Simulation summary

At the r2SCAN+rVV10 level, Cu2BeSnS4 in I-42m, No. 121 shows a density of 4.39 g/cm³, an energy above competing phases of 25 meV/atom and a cohesive energy of 4.11 eV/atom.